formula	system	functional	remark	E_seg at the most stable site vs. the same site type in bulk TiSi₂ (negative if bound) [eV]
Mn substituting for Si at the (113) twin boundary in C54 TiSi2	1.4 solute atoms per nm², with a the shortest axis and c the longest	RPBE	not checked against measurements	-2.04